(1 0 0) DyNi2Ge2 surface in I4/mmm, 8.1 Å thick film by r²SCAN => γ_surf 1.44 J/m²
(0 1 0) Au2Zn3 surface in Fdd2, 13.2 Å thick film by mBEEF (remark: doubtful: it includes the strain energy of another functional's geometry) => γ_surf 0.86 J/m²
(1 0 0) Cd2ZnTe3 surface in C2, 6.7 Å thick film by bond-order (force field) => γ_surf 0.63 J/m²
(0 1 0) Y2RhSn surface in P2_1/m, 3.9 Å thick film by GGA-PBEsol => γ_surf 1.23 J/m²
(0 1 0) HfZrCoSi2 surface in C2/m, 5.8 Å thick film by r²SCAN+rVV10 => γ_surf 2.84 J/m²
TiVSi4 in C2/m, (001) surface, 21.2 Å film by r²SCAN+rVV10 => γ_surf 1.58 J/m²
Mg4ScRh5 in P4/mmm, (110) surface, 8.8 Å film by GGA-PBEsol => γ_surf 1.77 J/m²
ZrTiCoPd in P4mm, (110) surface, 6.3 Å film by HISS (remark: doubtful: it includes the strain energy of another functional's geometry) => γ_surf 1.77 J/m²